HSE06 on r2SCAN geometries gives a Ga atom (neighbours O at 1.86, 1.86 and 1.94 Å; nearest metal Ga at 3.07 Å; 1.73 Å from the defect) with the most spin in its sphere at an O vacancy (charge +1; the missing O was bonded to 2 Ga and 1 Zn; nearest metals Ga at 1.7 Å, Ga at 2.9 Å, Zn at 3.0 Å, Ga at 3.0 Å and Ga at 3.7 Å) in Ga-Zn-O in the amorphous phase (Ga:Zn at. ratio 1:1) (remark: not checked against measurements; a learned potential made the glass; this method's Ga and In couplings were 30 to 70% too small in two measured radicals; the isotropic part lacks core polarization; this form is never the stable one in HSE06) a Ga-69 isotropic HFCC of 3600 MHz, a principal value of A(⁶⁹Ga) with the smallest magnitude of 3515 MHz, a principal ⁶⁹Ga HFCC (middle in magnitude) of 3515 MHz and a largest-magnitude principal value of the ⁶⁹Ga hyperfine tensor of 3770 MHz. DFT-r2SCAN gives a Ga atom (neighbours O at 1.82, 1.88, 1.88 and 1.88 Å; nearest metal Ga at 3.02 Å; 4.72 Å from the defect) at an O vacancy holding one H (charge 0; as H on metal; the missing O was bonded to 1 In and 2 Ga; nearest metals Ga at 1.9 Å, In at 2.1 Å, Ga at 2.1 Å, Ga at 3.1 Å and Ga at 3.6 Å) in In-Ga-O in the amorphous phase (In:Ga at. ratio 1:5) (remark: not checked against measurements; a learned potential made the glass; this method's Ga and In couplings were 30 to 70% too small in two measured radicals; the isotropic part lacks core polarization; this form is never the stable one in HSE06) a Ga-69 isotropic HFCC of 122 MHz, a principal value of A(⁶⁹Ga) with the smallest magnitude of 117 MHz, a principal ⁶⁹Ga HFCC (middle in magnitude) of 118 MHz and a largest-magnitude principal value of the ⁶⁹Ga hyperfine tensor of 131 MHz. LAK on r2SCAN geometries gives a Ga atom (neighbours O at 1.80, 1.84, 1.85 and 1.88 Å; nearest metal Ga at 3.09 Å; 4.49 Å from the defect) at an O vacancy holding one H (charge 0; as H on metal; the missing O was bonded to 3 Ga; nearest metals Ga at 1.7 Å, Ga at 1.9 Å, Ga at 2.1 Å, Ga at 3.4 Å and Ga at 3.5 Å) in Ga-Zn-O in the amorphous phase (Ga:Zn at. ratio 5:1) (remark: not checked against measurements; a learned potential made the glass; it may ionize in a larger cell; the isotropic part lacks core polarization; this form is never the stable one in HSE06) a Ga-69 isotropic HFCC of 204 MHz, a principal value of A(⁶⁹Ga) with the smallest magnitude of 198 MHz, a principal ⁶⁹Ga HFCC (middle in magnitude) of 199 MHz and a largest-magnitude principal value of the ⁶⁹Ga hyperfine tensor of 215 MHz. HSE06 on r2SCAN geometries predicts that a Ga atom (neighbours O at 1.81, 1.90, 1.92 and 2.03 Å; nearest metal Ga at 2.84 Å; 2.18 Å from the defect) at an O vacancy holding one H (charge 0; as H on metal; the missing O was bonded to 2 Ga; nearest metals Ga at 1.2 Å, Ga at 2.2 Å, Ga at 3.2 Å, Ga at 3.5 Å and Ga at 3.5 Å) in amorphous Ga2O3 (a-Ga2O3) (remark: not checked against measurements; a learned potential made the glass; this method's Ga and In couplings were 30 to 70% too small in two measured radicals; the isotropic part lacks core polarization; this form is never the stable one in HSE06) has a Ga-69 isotropic HFCC of 191 MHz, a principal value of A(⁶⁹Ga) with the smallest magnitude of 176 MHz, a principal ⁶⁹Ga HFCC (middle in magnitude) of 179 MHz and a largest-magnitude principal value of the ⁶⁹Ga hyperfine tensor of 218 MHz. LAK on r2SCAN geometries gives a Ga atom (neighbours O at 1.82, 1.86, 1.88 and 1.88 Å; nearest metal Ga at 2.82 Å; 4.3 Å from the defect) at an O vacancy (charge +1; the missing O was bonded to 1 In and 3 Ga; nearest metals Ga at 1.8 Å, Ga at 2.1 Å, Ga at 2.5 Å, In at 2.5 Å and Ga at 3.2 Å) in non-crystalline In–Ga–Zn oxide with [In]:[Ga]:[Zn] = 1:4:1 (remark: not checked against measurements; a learned potential made the glass; the isotropic part lacks core polarization; this form is never the stable one in HSE06) a Ga-69 isotropic HFCC of 24.7 MHz, a principal value of A(⁶⁹Ga) with the smallest magnitude of 23.3 MHz, a principal ⁶⁹Ga HFCC (middle in magnitude) of 23.6 MHz and a largest-magnitude principal value of the ⁶⁹Ga hyperfine tensor of 27.1 MHz. LAK on r2SCAN geometries predicts that a Ga atom (neighbours O at 1.82, 1.85 and 1.87 Å; nearest metal Zn at 2.88 Å; 1.65 Å from the defect) with the most spin in its sphere at an O vacancy (charge +1; the missing O was bonded to 1 In and 2 Ga; nearest metals Ga at 1.7 Å, In at 2.2 Å, Ga at 2.5 Å, Zn at 3.0 Å and Ga at 3.5 Å) in amorphous InGaZnO4 of low density (5.53 g/cm³) (remark: not checked against measurements; a learned potential made the glass; it may ionize in a larger cell; the isotropic part lacks core polarization; this form is never the stable one in HSE06) has a Ga-69 isotropic HFCC of 1864 MHz, a principal value of A(⁶⁹Ga) with the smallest magnitude of 1796 MHz, a principal ⁶⁹Ga HFCC (middle in magnitude) of 1797 MHz and a largest-magnitude principal value of the ⁶⁹Ga hyperfine tensor of 2000 MHz. DFT-r2SCAN predicts that a Ga atom (neighbours O at 1.84, 1.90, 1.99, 2.05 and 2.32 Å; H at 1.95 Å; nearest metal Zn at 2.74 Å; 1.95 Å from the defect) at interstitial H (charge 0; as H on metal; nearest metals Zn at 1.8 Å, Ga at 1.9 Å, Ga at 2.8 Å, Ga at 2.8 Å and Zn at 3.1 Å) in non-crystalline In–Ga–Zn oxide with [In]:[Ga]:[Zn] = 1:3:2 (remark: a learned potential made the glass; this method's Ga and In couplings were 30 to 70% too small in two measured radicals; the isotropic part lacks core polarization; this form is never the stable one in HSE06) has a Ga-69 isotropic HFCC of -210 MHz, a principal value of A(⁶⁹Ga) with the smallest magnitude of -190 MHz, a principal ⁶⁹Ga HFCC (middle in magnitude) of -216 MHz and a largest-magnitude principal value of the ⁶⁹Ga hyperfine tensor of -223 MHz. HSE06 on r2SCAN geometries gives a Ga atom (neighbours O at 1.85, 1.86 and 1.88 Å; nearest metal Zn at 2.89 Å; 1.75 Å from the defect) with the most spin in its sphere at an O vacancy holding one H (charge 0; as H on metal; the missing O was bonded to 1 Ga and 3 Zn; nearest metals Ga at 1.7 Å, Zn at 2.1 Å, Zn at 2.1 Å, Zn at 2.5 Å and Ga at 3.2 Å) in amorphous Ga-Zn oxide (Ga:Zn = 1:5) (remark: not checked against measurements; a learned potential made the glass; this method's Ga and In couplings were 30 to 70% too small in two measured radicals; the isotropic part lacks core polarization; this form is never the stable one in HSE06) a Ga-69 isotropic HFCC of 2228 MHz, a principal value of A(⁶⁹Ga) with the smallest magnitude of 2150 MHz, a principal ⁶⁹Ga HFCC (middle in magnitude) of 2153 MHz and a largest-magnitude principal value of the ⁶⁹Ga hyperfine tensor of 2382 MHz. HSE06 on r2SCAN geometries predicts that a Ga atom (neighbours O at 1.81, 1.84 and 1.89 Å; nearest metal In at 2.95 Å; 1.78 Å from the defect) with the most spin in its sphere at an O vacancy (charge +1; the missing O was bonded to 3 In and 1 Ga; nearest metals Ga at 1.8 Å, In at 2.3 Å, In at 2.4 Å, In at 3.2 Å and In at 3.7 Å) in In-Ga-O in the amorphous phase (In:Ga at. ratio 3:1) (remark: not checked against measurements; a learned potential made the glass; it may ionize in a larger cell; this method's Ga and In couplings were 30 to 70% too small in two measured radicals; the isotropic part lacks core polarization; this form is never the stable one in HSE06) has a Ga-69 isotropic HFCC of 1477 MHz, a principal value of A(⁶⁹Ga) with the smallest magnitude of 1422 MHz, a principal ⁶⁹Ga HFCC (middle in magnitude) of 1424 MHz and a largest-magnitude principal value of the ⁶⁹Ga hyperfine tensor of 1586 MHz. HSE06 on r2SCAN geometries gives the metal with the most spin at an O vacancy (charge +1) in non-crystalline In–Ga–Zn oxide with [In]:[Ga]:[Zn] = 2:1:1 (remark: not checked against measurements; a learned potential made the glass; this method's Ga and In couplings were 30 to 70% too small in two measured radicals; the isotropic part lacks core polarization; such forms are almost never the stable ones; some sites may ionize in a larger cell) an isotropic ⁶⁹Ga hyperfine coupling (mean over 5 sites where that is Ga) of 1679 MHz, an isotropic ⁶⁹Ga hyperfine coupling (lowest of 5 sites where that is Ga) of 613 MHz, an isotropic ⁶⁹Ga hyperfine coupling (highest of 5 sites where that is Ga) of 2304 MHz and a scatter (1σ) of the isotropic ⁶⁹Ga hyperfine coupling (over 5 sites where that is Ga) of 633 MHz. HSE06 on r2SCAN geometries predicts that a Ga atom (neighbours O at 1.82, 1.87 and 1.90 Å; nearest metal Zn at 2.74 Å; 2.55 Å from the defect) with the most spin in its sphere at interstitial H (charge 0; as a hydroxyl; nearest metals Ga at 2.4 Å, Zn at 2.5 Å, Ga at 2.6 Å, Zn at 2.7 Å and Zn at 2.8 Å) in amorphous Ga-Zn oxide (Ga:Zn = 1:2) (remark: not checked against measurements; a learned potential made the glass; this method's Ga and In couplings were 30 to 70% too small in two measured radicals; the isotropic part lacks core polarization; this form is never the stable one in HSE06) has a Ga-69 isotropic HFCC of 1839 MHz, a principal value of A(⁶⁹Ga) with the smallest magnitude of 1770 MHz, a principal ⁶⁹Ga HFCC (middle in magnitude) of 1771 MHz and a largest-magnitude principal value of the ⁶⁹Ga hyperfine tensor of 1976 MHz. HSE06 on r2SCAN geometries predicts that a Ga atom (neighbours O at 1.82, 1.88 and 1.92 Å; nearest metal Zn at 3.17 Å; 1.9 Å from the defect) with the most spin in its sphere at an O vacancy (charge +1; the missing O was bonded to 1 In, 1 Ga and 1 Zn; nearest metals Ga at 1.9 Å, Zn at 2.3 Å, In at 2.5 Å, Ga at 3.2 Å and Zn at 3.2 Å) in non-crystalline In–Ga–Zn oxide with [In]:[Ga]:[Zn] = 1:2:1 (remark: not checked against measurements; a learned potential made the glass; this method's Ga and In couplings were 30 to 70% too small in two measured radicals; the isotropic part lacks core polarization; this form is never the stable one in HSE06) has a Ga-69 isotropic HFCC of 2090 MHz, a principal value of A(⁶⁹Ga) with the smallest magnitude of 2032 MHz, a principal ⁶⁹Ga HFCC (middle in magnitude) of 2033 MHz and a largest-magnitude principal value of the ⁶⁹Ga hyperfine tensor of 2207 MHz. DFT-r2SCAN gives a Ga atom (neighbours O at 1.84, 1.86, 1.88 and 1.91 Å; nearest metal Ga at 3.17 Å; 4.32 Å from the defect) at an O vacancy (charge +1; the missing O was bonded to 2 In and 1 Ga; nearest metals In at 1.9 Å, In at 2.0 Å, Ga at 2.3 Å, Ga at 3.6 Å and Ga at 3.6 Å) in In-Ga-O in the amorphous phase (In:Ga at. ratio 1:1) (remark: not checked against measurements; a learned potential made the glass; this method's Ga and In couplings were 30 to 70% too small in two measured radicals; the isotropic part lacks core polarization; this form is never the stable one in HSE06) a Ga-69 isotropic HFCC of 109 MHz, a principal value of A(⁶⁹Ga) with the smallest magnitude of 106 MHz, a principal ⁶⁹Ga HFCC (middle in magnitude) of 106 MHz and a largest-magnitude principal value of the ⁶⁹Ga hyperfine tensor of 116 MHz. LAK on r2SCAN geometries gives a Ga atom (neighbours O at 1.88, 1.93 and 1.97 Å; H at 1.84 Å; nearest metal Ga at 2.93 Å; 1.84 Å from the defect) with the most spin in its sphere at an O vacancy holding one H (charge 0; as H on metal; the missing O was bonded to 2 Ga and 2 Zn; nearest metals Ga at 1.9 Å, Zn at 2.1 Å, Ga at 2.1 Å, Zn at 3.2 Å and Ga at 3.2 Å) in Ga-Zn-O in the amorphous phase (Ga:Zn at. ratio 2:1) (remark: not checked against measurements; a learned potential made the glass; the isotropic part lacks core polarization; this form is never the stable one in HSE06) a Ga-69 isotropic HFCC of 2391 MHz, a principal value of A(⁶⁹Ga) with the smallest magnitude of 2318 MHz, a principal ⁶⁹Ga HFCC (middle in magnitude) of 2323 MHz and a largest-magnitude principal value of the ⁶⁹Ga hyperfine tensor of 2531 MHz. LAK on r2SCAN geometries predicts that a Ga atom (neighbours O at 1.82, 1.89, 1.89, 2.04 and 2.09 Å; nearest metal Zn at 2.84 Å; 2.35 Å from the defect) at interstitial H (charge 0; as H on metal; nearest metals Zn at 1.8 Å, Zn at 2.1 Å, Ga at 2.4 Å, Zn at 2.4 Å and Zn at 2.9 Å) in non-crystalline In–Ga–Zn oxide with [In]:[Ga]:[Zn] = 1:1:4 (remark: a learned potential made the glass; the isotropic part lacks core polarization; this form is never the stable one in HSE06) has a Ga-69 isotropic HFCC of -51.9 MHz, a principal value of A(⁶⁹Ga) with the smallest magnitude of -50.7 MHz, a principal ⁶⁹Ga HFCC (middle in magnitude) of -51.2 MHz and a largest-magnitude principal value of the ⁶⁹Ga hyperfine tensor of -53.8 MHz. HSE06 on r2SCAN geometries gives a Ga atom (neighbours O at 1.85, 1.85, 1.88 and 1.89 Å; nearest metal Ga at 2.74 Å; 5.07 Å from the defect) at an O vacancy (charge +1; the missing O was bonded to 1 In, 1 Ga and 2 Zn; nearest metals In at 1.8 Å, Zn at 2.4 Å, Zn at 2.4 Å, Ga at 2.7 Å and Zn at 3.4 Å) in non-crystalline In–Ga–Zn oxide with [In]:[Ga]:[Zn] = 1:1:2 (remark: not checked against measurements; a learned potential made the glass; this method's Ga and In couplings were 30 to 70% too small in two measured radicals; the isotropic part lacks core polarization; this form is never the stable one in HSE06) a Ga-69 isotropic HFCC of 45.5 MHz, a principal value of A(⁶⁹Ga) with the smallest magnitude of 41.8 MHz, a principal ⁶⁹Ga HFCC (middle in magnitude) of 42.2 MHz and a largest-magnitude principal value of the ⁶⁹Ga hyperfine tensor of 52.6 MHz.